DFT results

With r2SCAN+rVV10, we obtain for a substrate-free HfO$_{2}$ film with a thickness of 6 cation layers, cut parallel to the (100) plane of the polar Pca21 crystal (biaxially strained by +1.5%, bare surfaces, polar axis [001]) (remark: not checked against measurements; it may have no barrier to the lower form; only metastable; the k-mesh can miss a band edge) an E$_{ea}$ relative to the bulk conduction-band edge (mean of both sides) of 3.09 eV.
With GGA-PBEsol, we obtain for the band of the Si-O stretch of OH bonded to Si (mixed with the bend of OH bonded to Si; one mode per cell) at the reacting site after the step Hf-O-H* + SiH3(NiPr2) → Hf-O-SiH3* + HNiPr2 (earlier: HfCl4 binds at O-H and loses Cl as HCl, then H2O replaces the grafted group's Cl with OH, releasing HCl (three times)) on Q³ α-cristobalite SiO$_{2}$(101) surface (4.9 SiOH nm⁻²) (simulation cell of 1.6 nm²) (remark: such values missed their lab check in r2SCAN+rVV10; the product may have lower forms) a harmonic vibrational frequency of 938 cm-1.
Calculations on Σ3 (111)[1-10] symmetric tilt grain boundary of CsCl-structured NiAl with substitutional Mn on Al sites (segregant areal density 7.04 nm^-2) with PBEsol + Landauer transport (remark: the same calculation in r2SCAN missed its lab check on pure metals' clean boundaries; what a magnetic solute adds depends strongly on the functional; may not be converged) yield a RA of the spin-up channel alone of 1.44 fΩ m² and a specific resistance of the spin-down channel of 5.89 fΩ m².
With scalar-relativistic LDA, we obtain for the indium–iridium neutral-atom pair in isolation (state: lowest found, energy reference: free atoms) (remark: not checked against measurements) an interaction energy at a separation of 0.4 Å of 8271.2 eV, an interaction energy at a separation of 0.45 Å of 5735.1 eV, an interaction energy at a separation of 0.5 Å of 4103.5 eV, an interaction energy at a separation of 0.6 Å of 2250.5 eV, an interaction energy at a separation of 0.7 Å of 1287.1 eV and an interaction energy at a separation of 0.8 Å of 753.4 eV.
Calculations on Cl hopping between interstitial positions in cubic RuSi (ruthenium monosilicide) (Pm-3m) with RPBE on rescaled r2SCAN geometries (remark: not checked against measurements; the small cell strains the interstitial, raising its energy; the small cell strains the saddle, raising its energy) yield a migration barrier for 3D diffusion without ZPE correction of 0.61 eV and a migration energy E$_{m}$ for three-dimensional diffusion including r2SCAN ZPE of 0.61 eV.
With LC-ωPBE-D3(BJ)/SMD//B3LYP-D4, we obtain for the reaction of HF(aq) with the low-k SiOCH model cluster Si(CH$_{3}$)(OH)$_{2}$-OSiH$_{3}$ that cleaves the Si–O bond (with 3 extra explicit water molecules and 1 M etchant, via an associative route) (remark: this method missed its lab check) a relative Gibbs energy of the pre-reactive complex (25 °C, separated reactants as zero) of 16.5 kJ mol⁻¹, a free energy of TS1 (Si–F formation with H transfer) relative to the isolated reactants at 25 °C of 76.1 kJ mol⁻¹, a free-energy difference at 25 °C (first intermediate, an adduct, minus separated reactants) of 66.2 kJ mol⁻¹, a Gibbs free energy of the second intermediate (adduct) relative to the separated reactants at 25 °C of 49.1 kJ mol⁻¹ and a relative Gibbs energy of the post-reaction complex (25 °C, separated reactants as zero) of 13.2 kJ mol⁻¹.
Calculations on a Ti atom (in C6H15O3Ti; bonded to 3 O, and to 2 O of the surface) of the adsorbed product of the step O-Ti(OiPr)3* + H2O → O-Ti(OH)(OiPr)2* + iPrOH (earlier: Ti(OiPr)4 binds at O-H and loses OiPr as iPrOH) on hydroxyl-covered anatase TiO$_{2}$(001) with a terminal OH density of 4.7 × 10¹⁴ cm⁻² (surface coverage 0.78 nm⁻²) with r2SCAN on r2SCAN+rVV10 geometries (remark: the real surface's full reconstruction is left out; the product may have lower forms) yield a Bader atomic charge q(Ti) in the electronic ground state of 2.27 e, a Q$_{Bader}$ of Ti (final state, incl. core-hole charge) of 2.06 e and a change in adsorbate Bader electron population from the ground state to the core-hole state (overestimates electron transfer) of 0.52.
With r2SCAN+rVV10 with PBEsol's Born charges and ε∞, we obtain for rutile TiO2 with 2 Y for Ti and 2 interstitial Li in 8 formula units (lowest arrangement found, stress-free, space group Ima2, the ideal rutile cell's axes a ≤ b, single domain at 0 K and fixed strain) (remark: this method missed its lab check; functionals disagree over twofold along one direction; functionals disagree on how polar it is; the cell is polar, so this may be a frozen ferroelectric's response; undoped rutile TiO2 comes out much too soft) an average total (electronic + ionic) dielectric constant of 37.2, a static dielectric tensor component ε$_{aa}$ of 35.1, a b-axis static dielectric constant of 35.1 and an ε$_{c}$(0) of 41.3.